* hydroxylated α-Al2O3(1-102), with 4.1 terminal OH and 4.1 bridging OH per nm², recoil ejection of Al(OH) from the surface, kick along the outward normal to the group Al(OH) as a whole, which has 5 Al-O bonds to the surface and whose Al lies 2.26 Å below the highest atom, 1.22 nm² cell at 0 K, one trajectory after a recoil of 20.88 eV: r2SCAN molecular dynamics surface-normal KE of Al(OH) at 5.63 fs 19.52 eV, surface-normal KE of Al(OH) at 11.48 fs 16.55 eV, surface-normal KE of Al(OH) at 17.89 fs 12.97 eV, surface-normal KE of Al(OH) at 25.24 fs 9.42 eV, surface-normal KE of Al(OH) at 32.32 fs 6.79 eV, surface-normal KE of Al(OH) at 42.82 fs 5.30 eV